DFT results

hydroxylated (101) surface of α-cristobalite SiO<sub>2</sub>, 4.9 OH nm⁻², all single silanols, reaction O-SiMe3* + Zr(NMe2)4 → O-Zr(NMe2)3* + SiMe3(NMe2) (inhibitor's displacement; following O-H* + SiMe3(NMe2) → O-SiMe3* + HNMe2; the grafted Si is bonded to one O of the surface), 1.63 nm² simulation cell by r²SCAN+rVV10 (remark: not checked against measurements; a barrierless path may exist; includes a rearrangement after desorption; the saddle may be that of another motion) -> energetic span of the reaction path, desorption included (largest rise from any state to a later one) 1.80 eV
pristine (100) facet of TiN, one impact of a neutral 5 eV Cl atom, impinging along the normal, 0.1 Å from the highest Ti atom, its line 0.10 Å from an Ti 0.2 Å down and 0.10 Å from an N 2.2 Å down, 0 K slab, depth counted downward from the host's highest atom, negative above it by r²SCAN molecular dynamics (remark: one trajectory, not a mean) -> projectile depth d(t = 76.1 fs) -2.85 Å, projectile depth d(t = 97.8 fs) -3.49 Å, projectile depth d(t = 170.7 fs) -4.25 Å, projectile depth d(t = 223.6 fs) -3.06 Å, projectile depth d(t = 292.1 fs) -2.30 Å, projectile depth d(t = 367.6 fs) -2.76 Å
ferroelectric orthorhombic HfO<sub>2</sub>, La substituting for Hf, charge 0, spin 1/2, about C1 symmetry, nucleus: O with 3 Hf at 2.11 to 2.24 Å and 1 La at 2.43 Å, 4.66 Å from the atom with the most spin by HSE06 (remark: a lower, rearranged state exists; the electron may be partly the host's own) -> ¹⁷O HFC principal value A<sub>ii</sub> (lowest in magnitude) -0.79 MHz, oxygen-17 hyperfine interaction tensor eigenvalue with the middle absolute value -0.80 MHz, principal component of A(¹⁷O) with the largest absolute value -9.72 MHz, core contribution to the ¹⁷O Fermi contact term 2.50 MHz
the reaction Co(CO)3(NO)* → Co(CO)3* + NO* on Al/Co-terminated CoAl(110) precovered with 4.4 CO per nm², 0.91 nm² cell by harmonic transition-state theory on rev-vdW-DF2 (remark: this method missed its lab check on clean surfaces' barriers; the saddle has no imaginary mode on a rigid slab; may be too fast, as any rise to the separated fragments isn't counted) -> decadic logarithm of the forward rate coefficient in s⁻¹ at 200 °C 9.7, decadic logarithm of the forward rate coefficient in s⁻¹ at 300 °C 10.2, decadic logarithm of the forward rate coefficient in s⁻¹ at 400 °C 10.6, log10 of the reactive uptake coefficient at 300 °C, excluding site blocking by the layer 0.0
INT2 for Hf–O cleavage by HF in the HfO<sub>2</sub> cluster model Hf(OH)<sub>3</sub>-OHf(OH)<sub>3</sub> in aqueous solution, 1 further explicit water, etchant at 1 mol/L, a path on which the metal first binds the new group; at this point: with the bond whole and a new group other than water on the metal by ωB97M-V/SMD//B3LYP-D4 -> Wiberg bond index (WBI) for the Hf-O bond to the departing group 0.45, intrinsic atomic orbital (IAO) charge on the Hf center 1.85 e, IAO-derived partial atomic charge on the O being displaced -0.82 e, Wiberg index of the Hf–F bond just formed 0.68
vanadium incorporated in place of tin in a single 1T-SnS<sub>2</sub> layer in vacuum by r²SCAN+rVV10 with spin–orbit coupling (remark: such values missed their lab check) -> (+2/+1) defect level above the top of the valence band -0.31 eV, (+2/+1) defect level below the bottom of the conduction band 2.27 eV, charge-state transition energy E(+2/+1) on the absolute vacuum scale -7.42 eV, (+1/0) defect level above the top of the valence band 0.34 eV, (+1/0) defect level below the bottom of the conduction band 1.61 eV, charge-state transition energy E(+1/0) on the absolute vacuum scale -6.77 eV
Si(110) surface with all other sites capped by H, loss peak (mostly the Ge-H stretch of GeH bonded to three Si) in the infrared difference spectrum (after less before, reacting groups only, field normal to the surface, 20 cm-1 line width) of the step Cl* + H* → HCl(g) (at two top atoms that face each other across a trough (Ge-Cl and Ge-H)), slab model with a cell area of 1.3 nm² by r²SCAN+rVV10 (remark: not checked against measurements; the product may have lower forms) -> integrated IR intensity of a single line as high as the loss peak, per cell 8.8 km/mol
amorphous InZnO_x (In/Zn = 1/2), Zn atom (bonded to 4 O; 3.81 Å from the defect) at an O vacancy (charge 0; the missing O was bonded to 4 Zn; nearest metals Zn at 1.4 Å, Zn at 1.6 Å, Zn at 1.7 Å, Zn at 2.3 Å and Zn at 3.1 Å) by HSE06 on r²SCAN geometries (remark: such values missed their lab check; a learned potential made the glass) -> ⁶⁷Zn quadrupole coupling constant (C_Q) 12.8 MHz
ligand redistribution NbI<sub>5</sub>(g) + BCl<sub>3</sub>(g) → NbClI<sub>4</sub>(g) + BCl<sub>2</sub>I(g) by ωB97X-D3(BJ) -> S(products) − S(reactants) at 298 K and 1 bar 18.6 J/(mol K), ΔZPE of reaction -0.6 kJ/mol
Pt(111), with a quarter layer of O in fcc hollows (2×2), Ru atom (in C10H9Ru; bonded to 10 C, and to Pt of the surface) of the adsorbed product of the step RuCp2 → C10H9Ru* + H* (RuCp2 dissociates at a C-H bond of a ring), coverage 0.94 per nm² by RPBE ΔSCF on r²SCAN+rVV10 geometries (remark: not checked against measurements; the program warned about the relaxation's electronic state; the product may have lower forms; less sure for a transition metal in a compound) -> core-level Ru 3d5/2 binding-energy shift (relative to Ru bonded to 10 C in gaseous RuCp2, after adding the adsorbate-free surface's work function) 0.40 eV
amorphous InZnO_x (In/Zn = 1/1), O atom (bonded to 3 In; to 4 In without the defect; 3.91 Å from the defect) at an O vacancy holding two H (charge +2; as one H on metal and a hydroxyl; the missing O was bonded to 2 In and 2 Zn; nearest metals Zn at 1.9 Å, In at 2.1 Å, Zn at 2.6 Å, In at 3.0 Å and In at 3.6 Å) by r2SCAN (remark: such values missed their lab check; a learned potential made the glass) -> C_Q (e²qQ/h) of ¹⁷O 4.41 MHz, η (EFG) 0.60
AlCl₃* → AlCl₂* + Cl* on Al/Ni-terminated NiAl(110) with 3.2 preadsorbed CH₂CHCH₂ per nm², simulation cell of 0.94 nm² in the surface plane by r²SCAN+rVV10//rev-vdW-DF2 (remark: the same calculation in rev-vdW-DF2 missed its lab check on clean surfaces' barriers; the surface itself rearranges) -> forward barrier E<sub>a</sub>,fwd, referenced to the adsorbed reactant 0.63 eV, coverage-induced shift of the transition-state energy from its clean-surface value, both relative to the gas phase -0.03 eV
layered hexagonal (held flat) AlN with Zn on 4.17% of the cation sites and O on 4.17% of the anion sites, stress-free, one quasi-random Al46Zn2N46O2 cell by r²SCAN+rVV10 -> effective coordination number of O 4.0, average bond length of O 1.960 Å
InGaZnO<sub>4</sub> (amorphous), O atom (bonded to 2 In, 1 Ga and 1 Zn; 2.89 Å from the defect) at interstitial H (charge -1; as H on metal; nearest metals Zn at 1.6 Å, In at 1.9 Å, Zn at 2.5 Å, Ga at 3.5 Å and Ga at 3.5 Å) by HSE06 on r²SCAN geometries (remark: such values missed their lab check; a learned potential made the glass; usually not the lowest form at this charge) -> C_Q (e²qQ/h) of ¹⁷O 2.85 MHz
hydroxylated rutile SnO2(110), with 4.7 terminal OH and 4.7 bridging OH per nm², reaction O-H* + ZnEt2 → O-ZnEt* + C2H6 (first ligand exchange), 1.29 nm² cell by HSE06-D3(BJ)//r²SCAN+rVV10 (remark: r2SCAN+rVV10 missed its lab check on barriers; sensitive to the slab's thickness; the path was followed in a higher electronic state) -> transition state energy with respect to the isolated reactants -0.35 eV, reverse activation energy from the adsorbed products 1.49 eV
4H-SiC [P6<sub>3</sub>mc, #186], complex of a C-site vacancy and an interstitial H atom, at the k site of C, total magnetic moment 1 μ_B for q = 0 and 0 μ_B for q = -1 by r2SCAN (remark: such barriers missed their lab check, and real ones can be far lower) -> classical activation energy for electron capture at charge 0, from the CC diagram 0.00 eV, Marcus barrier for electron capture in charge state 0 0.00 eV, hole capture barrier from Marcus theory (initial charge state -1) 1.84 eV